Relaxed structures from a DFT study of these cases:
- solid Ti(C8H14NO2)2(OtBu)2 (C8H14NO2 has SMILES CC1(C)COC(C(C)(C)[O-])=N1); molecular crystal, hypothetical packing copied from the Zr analogue, an ordered model of a disordered crystal
- gaseous Ti(C8H14NO2)2(OtBu)2 (C8H14NO2 has SMILES CC1(C)COC(C(C)(C)[O-])=N1); hypothetical packing copied from the Zr analogue, an ordered model of a disordered crystal

They can include metastable forms, forms that only their symmetry keeps from distorting, and reference structures, such as a clean host or a free molecule. Many lattices were held, and may come from another functional.

The crystal (TiC24H46N2O6), relaxed in rev-vdW-DF2 with the lattice free:
{"group": "P2_1/c", "cell": {"a": 10.037, "b": 18.633, "c": 16.145, "beta": 111.68}, "sites": [["C", "4e", 0.0008, 0.0161, 0.6405], ["C", "4e", 0.0077, 0.1231, 0.9092], ["C", "4e", 0.0094, 0.1983, 0.875], ["C", "4e", 0.0168, 0.1254, 0.0063], ["C", "4e", 0.0181, 0.1379, 0.5788], ["C", "4e", 0.0634, 0.7043, 0.2129], ["C", "4e", 0.0678, 0.6972, 0.3081], ["C", "4e", 0.078, 0.587, 0.8934], ["C", "4e", 0.09, 0.1924, 0.3574], ["C", "4e", 0.1356, 0.0806, 0.903], ["C", "4e", 0.1745, 0.6554, 0.1978], ["C", "4e", 0.2192, 0.5736, 0.9717], ["C", "4e", 0.2786, 0.0597, 0.2076], ["C", "4e", 0.3467, 0.7405, 0.5721], ["C", "4e", 0.3877, 0.0241, 0.2904], ["C", "4e", 0.3936, 0.1596, 0.5707], ["C", "4e", 0.3966, 0.6075, 0.571], ["C", "4e", 0.3993, 0.0665, 0.3741], ["C", "4e", 0.4048, 0.1937, 0.8361], ["C", "4e", 0.4329, 0.6767, 0.6254], ["C", "4e", 0.4588, 0.2108, 0.1055], ["C", "4e", 0.4645, 0.5199, 0.2171], ["C", "4e", 0.4943, 0.2011, 0.7284], ["C", "4e", 0.4996, 0.2116, 0.637], ["H", "4e", 0.0126, 0.2324, 0.1813], ["H", "4e", 0.0151, 0.0701, 0.0299], ["H", "4e", 0.0188, 0.5134, 0.0863], ["H", "4e", 0.0391, 0.6882, 0.9486], ["H", "4e", 0.0451, 0.6412, 0.3208], ["H", "4e", 0.0513, 0.1126, 0.5277], ["H", "4e", 0.0629, 0.0177, 0.3319], ["H", "4e", 0.0749, 0.6548, 0.4887], ["H", "4e", 0.0994, 0.1452, 0.4001], ["H", "4e", 0.1059, 0.0262, 0.6937], ["H", "4e", 0.1153, 0.1513, 0.6369], ["H", "4e", 0.1162, 0.1516, 0.05], ["H", "4e", 0.1278, 0.0791, 0.8332], ["H", "4e", 0.1302, 0.0253, 0.9256], ["H", "4e", 0.1629, 0.6552, 0.1272], ["H", "4e", 0.1635, 0.6, 0.218], ["H", "4e", 0.1712, 0.0583, 0.2113], ["H", "4e", 0.172, 0.1898, 0.3272], ["H", "4e", 0.1745, 0.7127, 0.3556], ["H", "4e", 0.1996, 0.5507, 0.0292], ["H", "4e", 0.2318, 0.7326, 0.5581], ["H", "4e", 0.2389, 0.1045, 0.9453], ["H", "4e", 0.2719, 0.0307, 0.1468], ["H", "4e", 0.2783, 0.6244, 0.992], ["H", "4e", 0.2824, 0.6751, 0.2379], ["H", "4e", 0.2829, 0.1694, 0.5657], ["H", "4e", 0.2869, 0.5364, 0.9518], ["H", "4e", 0.2871, 0.5906, 0.562], ["H", "4e", 0.294, 0.0696, 0.3805], ["H", "4e", 0.3086, 0.116, 0.2028], ["H", "4e", 0.3379, 0.1451, 0.8265], ["H", "4e", 0.349, 0.1984, 0.1008], ["H", "4e", 0.3621, 0.7475, 0.5084], ["H", "4e", 0.3708, 0.2339, 0.8741], ["H", "4e", 0.3797, 0.7097, 0.1112], ["H", "4e", 0.3855, 0.0048, 0.6571], ["H", "4e", 0.4002, 0.1683, 0.5049], ["H", "4e", 0.4035, 0.6158, 0.5051], ["H", "4e", 0.4248, 0.1039, 0.5911], ["H", "4e", 0.4263, 0.5741, 0.2246], ["H", "4e", 0.4373, 0.1215, 0.3705], ["H", "4e", 0.4634, 0.2047, 0.0388], ["H", "4e", 0.4668, 0.6719, 0.3494], ["H", "4e", 0.4704, 0.0124, 0.7754], ["H", "4e", 0.4706, 0.5638, 0.6048], ["H", "4e", 0.4754, 0.0407, 0.4344], ["N", "4e", 0.0935, 0.7207, 0.6944], ["N", "4e", 0.4017, 0.6713, 0.7087], ["O", "4e", 0.1062, 0.6196, 0.8221], ["O", "4e", 0.1202, 0.2437, 0.9148], ["O", "4e", 0.1218, 0.5922, 0.6471], ["O", "4e", 0.3413, 0.5466, 0.7989], ["O", "4e", 0.3594, 0.6952, 0.8552], ["O", "4e", 0.3795, 0.2235, 0.7472], ["Ti", "4e", 0.2352, 0.6285, 0.7659]]}

A free molecule (24 C, 46 H, 2 N, 6 O and 1 Ti atoms), relaxed in rev-vdW-DF2:
79
pbc="F F F"
H -1.465 -3 -1.233
H -3.252 -3.188 -1.151
H -2.225 -3.668 0.241
H -4.58 -1.664 0.451
H -3.508 -2.148 1.803
H -3.723 -0.42 1.409
H 2.197 3.503 -1.831
H 1.802 4.531 -0.416
H 0.495 3.775 -1.374
H 3.075 1.262 1.02
H 3.287 3.046 1.12
H 3.719 2.163 -0.381
H 0.665 -4.029 -1.934
H 1.759 -3.565 -0.605
H 2.435 -4.149 -2.156
H 2.983 -0.398 -2.274
H 3.81 -1.976 -2.5
H 3.245 -1.468 -0.878
H 0.318 -2.476 -3.889
H 2.05 -2.687 -4.279
H 1.374 -1.045 -4.088
H 3.632 -2.842 2.768
H 3.961 -1.66 1.468
H 2.945 -3.091 1.14
H 3.156 0.145 2.997
H 2.677 -0.994 4.286
H 1.48 0.143 3.604
H -0.037 -1.907 3.098
H 1.225 -3.028 3.707
H 0.576 -3.193 2.043
H -2.58 3.197 -2.846
H -3.185 2.524 -1.303
H -1.469 2.983 -1.46
H 0.057 1.578 -3.051
H -1.142 1.775 -4.376
H -0.625 0.143 -3.848
H -1.8 0.008 2.868
H -2.133 1.242 4.13
H -0.48 0.613 3.895
H -2.273 3.312 1.026
H -3.165 2.804 2.492
H -2.917 1.655 1.142
H -4.101 1.053 -3.188
H -3.035 -0.221 -3.887
H -0.951 4.076 3.155
H 0.259 2.907 3.806
O -3.611 -0.521 -1.912
O 0.591 3.551 1.856
O -1.239 -1.231 0.721
O 1.23 1.23 -0.841
O 0.632 -1.382 -1.531
O 1.464 -0.843 1.156
C -2.541 -0.529 -1.078
C 0.606 2.468 1.034
N -1.598 0.309 -1.307
N -0.248 1.538 1.258
C -2.345 -2.942 -0.576
C -3.644 -1.43 0.98
C 1.511 3.632 -0.981
C 3.013 2.206 0.462
C 1.63 -3.553 -1.697
C 3.012 -1.45 -1.952
C 1.329 -2.078 -3.711
C 3.199 -2.331 1.892
C 2.34 -0.497 3.363
C 0.863 -2.474 2.825
C -2.327 2.548 -1.992
C -0.853 1.163 -3.507
C -1.406 0.9 3.377
C -2.458 2.473 1.715
C -3.242 0.394 -2.997
C -0.343 3.191 2.927
C -2.431 -1.531 0.042
C 1.589 2.37 -0.106
C 1.652 -2.109 -2.212
C 1.953 -1.534 2.299
C -1.98 1.138 -2.479
C -1.146 1.998 2.352
Ti 0.26 -0.293 -0.101

A free molecule (24 C, 46 H, 2 N, 6 O and 1 Ti atoms), relaxed in rev-vdW-DF2:
79
pbc="F F F"
H 0.169 2.553 -2.41
H 1.769 3.281 -2.795
H 0.752 3.971 -1.49
H 3.671 3.067 -1.033
H 2.569 3.703 0.23
H 3.378 2.13 0.463
H -0.137 -4.667 1.468
H 0.673 -3.964 0.036
H -1.058 -4.387 -0.044
H -2.272 -1.601 2.151
H -1.866 -3.237 2.783
H -2.766 -3.06 1.242
H -3.866 0.605 -0.685
H -3.313 -1.086 -0.784
H -4.534 -0.468 -1.944
H -1.41 -0.662 -4.005
H -3.107 -1.202 -3.885
H -1.885 -1.843 -2.743
H -3.042 2.303 -2.415
H -3.777 1.307 -3.704
H -2.047 1.745 -3.786
H -2.945 3.852 1.024
H -3.06 2.528 -0.168
H -1.471 3.251 0.195
H -4.142 0.948 1.531
H -4.132 2.273 2.731
H -3.368 0.704 3.12
H -1.218 1.851 3.681
H -1.879 3.458 3.271
H -0.392 2.873 2.463
H 3.816 -1.598 -0.762
H 2.398 -2.627 -0.431
H 3.491 -3.025 -1.789
H 0.445 -2.646 -2.183
H 1.647 -2.994 -3.471
H 0.559 -1.58 -3.602
H 1.807 1.627 2.46
H 2.573 1.084 3.991
H 0.803 0.964 3.77
H 4.116 -0.417 2.725
H 3.395 0.006 1.144
H 3.472 -1.7 1.659
H 4.085 -0.883 -3.222
H 2.603 -0.404 -4.13
H 2.617 -2.15 4.047
H 1.131 -1.286 4.59
O 3.109 0.822 -2.529
O 0.868 -2.621 3.018
O 0.745 1.763 0.037
O -0.824 -1.727 -0.047
O -1.31 0.476 -1.586
O -1.511 0.801 1.239
C 2.108 0.832 -1.611
C 0.406 -1.969 1.92
N 1.505 -0.274 -1.368
N 0.89 -0.81 1.663
C 1.061 3.039 -1.988
C 2.914 2.793 -0.283
C -0.265 -3.992 0.609
C -1.978 -2.624 1.875
C -3.625 -0.214 -1.376
C -2.206 -0.952 -3.302
C -2.866 1.466 -3.106
C -2.437 2.957 0.629
C -3.547 1.436 2.316
C -1.371 2.57 2.862
C 3.022 -2.201 -1.228
C 1.143 -2.195 -2.904
C 1.773 0.875 3.263
C 3.317 -0.668 2.009
C 3.055 -0.513 -3.13
C 1.702 -1.64 3.716
C 1.699 2.114 -0.932
C -0.67 -2.579 1.058
C -2.496 0.196 -2.33
C -2.212 1.934 1.75
C 2.168 -1.343 -2.166
C 1.945 -0.518 2.673
Ti -0.367 0.166 -0.045
